We ran transition-state theory on r2SCAN+rVV10 on the reaction Y-O-H* + TiCl4 → Y-O-TiCl3* + HCl (next cycle's ligand exchange; following O-H* + YCp3 → O-Y(C5H5)2* + CpH and then O-Y(C5H5)2* + H2O → O-Y(C5H5)(OH)* + CpH and then O-Y(C5H5)(OH)* + H2O → O-Y(OH)2* + CpH; the grafted Y is bonded to three O and one OH of the surface) on (101)-oriented alpha-cristobalite SiO2 with a silanol number of 4.9 OH/nm2 (all single silanols) (1.63 nm² supercell) (remark: this method missed its lab check on barriers; a surface group had already gained or lost an atom, unlike in the equation; the products lie above the transition state; the starting fragment isn't quite the equation's) and found that its log10(k/s⁻¹) from the adsorbed state at 100 °C is 3.0, its log10(k/s⁻¹) from the adsorbed state at 200 °C is 5.1, its log10(k/s⁻¹) from the adsorbed state at 300 °C is 6.4 and its log10(k/s⁻¹) from the adsorbed state at 400 °C is 7.4.